## orthorhombic GeS2 (010) surface in Fdd2, orthorhombic, t_film = 9.4 Å
vdW-DF3-opt2 results
calculated smallest direct gap: 1.549 eV

## orthorhombic Ba2GaAsP in Pmmn, orthorhombic, neutral antisite Ga on the As sublattice (Ga(As)), 30 atoms/cell
HSE06 hybrid DFT results
density of states within about 0.4 eV of the Fermi level: 0.293 states/eV per atom

## Nb2W2S5Te3 in Cm
rVV10 results
density of states within about 0.4 eV of the Fermi level: 0.511 states/eV per atom

## Sc3IrRh2Sn3 in P-62m, (10-10) surface, 6.4 Å film
r2SCAN meta-GGA results
surface energy: 1.5 J/m²

## α-quartz SiO2 in P3121, neutral Cu interstitial, 27-atom cell
r2SCAN+D4 results
net spin moment of the cell: 1 μB
largest spin moment on one atom: 0.234 μB

## rhombohedral Pb2CdSnTe4 in R3m, rhombohedral, neutral Pb vacancy (V(Pb)) (site 1 of 2), relative to the pure elements, supercell of 32 atoms
rev-vdW-DF2 results
defect formation energy: 1.6 eV

## orthorhombic Nb3Pd (010) surface in Cmmm, orthorhombic, t_film = 4.4 Å
HSE12s results
remark: doubtful: it includes the strain energy of another functional's geometry
surface energy: 2.2 J/m²

## SrAu3Si2 in C2/m
PET-OMat-S (machine-learned potential) results
energy of formation: -0.4 eV per atom

## orthorhombic Ga5AlP3Sb3 in Pmm2, orthorhombic, neutral P vacancy (V(P)) (site 2 of 3), 24 atoms/cell
r2SCAN meta-GGA results
mean outward shift of the defect site's first shell of neighbours: -0.086 Å
largest shift of a host atom: 0.830 Å

## orthorhombic ScNbCo2Sb2 in Pmn21, orthorhombic, neutral antisite Co on the Sc sublattice (Co(Sc)), 24 atoms/cell
r2SCAN meta-GGA results
mean outward shift of the defect site's first shell of neighbours: -0.043 Å
largest shift of a host atom: 0.088 Å

## orthorhombic K3RbCd2Cl4Br4 in Amm2, orthorhombic
r2SCAN meta-GGA results
energy of formation: -1.8 eV per atom

## Ca3MgIn4 in P4/mmm
HSEsol results
density of states within about 0.2 eV of the Fermi level: 0.308 states/eV per atom

## Au3AgCu2 in P4/mmm
EAM (force field) results
lowest optical phonon at the zone centre (negative if imaginary): 49.36 cm⁻¹

## tetragonal Cu2MoTe4 in I-4, tetragonal, neutral antisite Mo on the Cu sublattice (Mo(Cu)), 35 atoms/cell
DD-RSH-CAM results
calculated widest gap near the Fermi level: 0.856 eV
calculated gap between filled and empty levels: 0.856 eV
net spin moment of the cell: 1 μB
largest spin moment on one atom: 0.801 μB

## tetragonal TiMoN in I41md, tetragonal
r2SCAN meta-GGA results
volume: 12 Å³ per atom

## Ga4Al4N7As in Cm, neutral Ga vacancy (site 1 of 4), 32-atom cell, from the pure elements
HSE06 hybrid DFT results
remark: doubtful: it includes the strain energy of another functional's geometry
defect formation energy: 0.7 eV

## monoclinic TaPt2S5Te in Cm, monoclinic
DFT-LDA results
remark: doubtful: it includes the strain energy of another functional's geometry
energy of formation: -0.7 eV per atom

## trigonal Sr2CdO3 (11-20) surface in P-3m1, trigonal, t_film = 10.6 Å
MS-B86bl results
ionization potential: 3.5 eV

## orthorhombic NbRu5 (100) surface in Cmmm, orthorhombic, t_film = 7.6 Å
r2SCAN meta-GGA results
remark: doubtful: the average over energy may be far from the value at the Fermi level itself, and can even change the other way
density of states within about 0.2 eV of the Fermi level: 1.338 states/eV per atom

## Ga3Al5As8 in Pm, neutral As vacancy (site 3 of 8), 32-atom cell
CAM-B3LYP results
remark: doubtful
calculated widest gap near the Fermi level: 1.879 eV

## trigonal MgCd5S6 in P3m1, trigonal, neutral Cd vacancy (V(Cd)) (site 3 of 5), 48 atoms/cell
r2SCAN+D4 results
net spin moment of the cell: 1.915 μB
largest spin moment on one atom: 0.355 μB

## orthorhombic CrCo3Rh5 in Imm2, orthorhombic
MACE-MPA-0 (machine-learned potential) results
shear modulus (Hill average): 123.2 GPa
Young's modulus (Hill average): 313.5 GPa
highest zone-centre vibration of the computed cell: 216.0 cm⁻¹
energy of mixing from CrRh8 and CrCo8 in the I4/mmm structure: 45.55 meV/atom
Poisson's ratio (Hill average): 0.272
longitudinal speed of sound in a polycrystal: 6.108 km/s

## monoclinic ordered Ta0.875Nb0.125C in P2/m, monoclinic, neutral Ta vacancy (V(Ta)) (site 3 of 5), 32 atoms/cell
AM05 results
density of states within about 0.4 eV of the Fermi level: 0.300 states/eV per atom

## monoclinic InSeF in C2/m, monoclinic, atomically thin sheet, layer number N = 1
HSEsol results
electron affinity: 3.9 eV